First-principles data

r2SCAN meta-GGA gives Mn dopant at the coincidence-matched Ru(0001)–Ti(0001) heterointerface (solute on the most compressed Ru site, 1 solute per 1.01 nm², 16:13 surface-cell match, 13.9° rotation, Ti strained 2.2% and 2.2%) (remark: not checked against measurements; an idealized interface, with no sites tried inside the Ti) an energy of the segregated solute minus that of the solute on a substitutional site in bulk Ru of -0.13 eV.

r2SCAN meta-GGA predicts that niobium at the (10-13)[1-210] symmetric tilt grain boundary in hcp ruthenium (solute swapped for a Ru atom 2.6 Å from the plane of the boundary, one per 0.67 nm² of boundary area) (remark: this method missed its lab check) has an energy of the segregated solute minus that of the solute on a substitutional site in bulk Ru of 0.03 eV.